Simulation summary

| Crystal | Symmetry | Case | Method | Remark | Surface energy [J/m2] |
|---|---|---|---|---|---|
| Mo2 Pt5 Rh2 | #12 | (100)-oriented surface, 16.5 Å thick layer | PBEsol | - | 2.51 |
| Al1 Fe1 Mn1 Nb1 | #216 | (110)-oriented surface, 10.4 Å thick layer | LDA | doubtful: it includes the strain energy of another functional's geometry | 2.76 |
| Li2AuSn2 | I41/amd | (001) surface, 4.9 Å film | BEEF-vdW | doubtful: it includes the strain energy of another functional's geometry | 0.82 |
| Co1 Ni1 Pt2 | #166 | (11-20)-oriented surface, 8.0 Å thick layer | r²SCAN | - | 2.18 |
| BaCF | C2/m | (010) surface, 4.3 Å film | HSE06 | - | 0.45 |
| Ag2 Ga1 Zn8 | #12 | (100)-oriented surface, 20.1 Å thick layer | PBEsol | - | 1.19 |
| NiAuSn2 | Pmmn | (100) surface, 5.8 Å film | PBEsol | - | 0.82 |
| TiPt | Pnma | (001) surface, 5.4 Å film | PBEsol | - | 2.09 |
| As1 Ca1 Mg1 Sb1 Sr1 | #36 | (100)-oriented surface, 6.7 Å thick layer | HSE06 | - | 0.86 |
| O6 Sn1 Sr2 Zr1 | #14 | (010)-oriented surface, 11.5 Å thick layer | SevenNet-l3i5+D3(BJ) (machine-learned potential) | - | 1.48 |
| ScAl5N6 | P31m | (10-10) surface, 14.3 Å film | LDA | doubtful: it includes the strain energy of another functional's geometry | 2.60 |
| Co3Ag2Cu2 | R3m | (11-20) surface, 5.2 Å film | PBEsol | - | 1.69 |
| K1 Na1 O2 Tl2 | #8 | (010)-oriented surface, 7.1 Å thick layer | WC | doubtful: it includes the strain energy of another functional's geometry | 0.31 |
| Ta5 Ti2 | #139 | (100)-oriented surface, 8.2 Å thick layer | SevenNet-l3i5 (machine-learned potential) | - | 2.01 |
| V3N2 | R-3c | (0001) surface, 4.7 Å film | PBEsol | - | 3.01 |
| B2 GdAl | #221 | (110)-oriented surface, 5.1 Å thick layer | HSE06 | doubtful: it includes the strain energy of another functional's geometry | 1.01 |
| corundum-type Ti2O3 | - | (11-20)-oriented surface, 7.6 Å thick layer | r²SCAN | - | 1.45 |
| Au2 Se4 Si1 Sr1 | #23 | (100)-oriented surface, 13.1 Å thick layer | SCAN+rVV10 | doubtful: it includes the strain energy of another functional's geometry | 0.51 |
| Mn4 Nb1 Zr1 | #164 | (10-10)-oriented surface, 8.3 Å thick layer | r²SCAN | - | 1.84 |
| Hg1 Pd1 | #198 | (001)-oriented surface, 5.2 Å thick layer | PBEsol | - | 0.88 |
| Cu4 Si2 Ti3 | #189 | (10-10)-oriented surface, 20.9 Å thick layer | HSE06 | doubtful: it includes the strain energy of another functional's geometry | 2.35 |
| Mg1 Rh1 Zr1 | #129 | (100)-oriented surface, 9.7 Å thick layer | r²SCAN | - | 1.84 |
| Cr1 O4 W1 | #65 | (010)-oriented surface, 6.7 Å thick layer | PBEsol+SOC | not the ground state; doubtful: it includes the strain energy of another functional's geometry | 0.88 |
| Co2 Ni2 Pd1 | #166 | (10-11)-oriented surface, 6.6 Å thick layer | TM | doubtful: it includes the strain energy of another functional's geometry | 2.66 |
| thortveitite-type Sc2Ge2O7 | - | (110)-oriented surface, 5.1 Å thick layer | SevenNet-l3i5 (machine-learned potential) | - | 0.86 |
| WN | Pm-3m | (110) surface, 6.7 Å film | rMS-RPBEl | doubtful: it includes the strain energy of another functional's geometry | 3.43 |
| Mg5CdS6 | C2/m | (010) surface, 16.6 Å film | r²SCAN | - | 1.01 |
| Pb3 S5 Zn2 | #12 | (010)-oriented surface, 8.2 Å thick layer | MACE-MPA-0 (machine-learned potential) | - | 0.12 |
| Sb1 Se4 Sn2 | #43 | (100)-oriented surface, 10.4 Å thick layer | r2SCAN+rVV10 | doubtful: it includes the strain energy of another functional's geometry | 0.40 |
| KZrSe2F | P21/m | (010) surface, 5.7 Å film | HISS | doubtful: it includes the strain energy of another functional's geometry | 0.61 |
| Bi1 Ru2 Sc1 | #225 | (110)-oriented surface, 6.8 Å thick layer | PET-MAD-S 1.6 (machine-learned potential) | - | 1.61 |
| Al4 Ge1 Pt1 | #123 | (101)-oriented surface, 13.8 Å thick layer | HSE06 | doubtful: it includes the strain energy of another functional's geometry | 0.94 |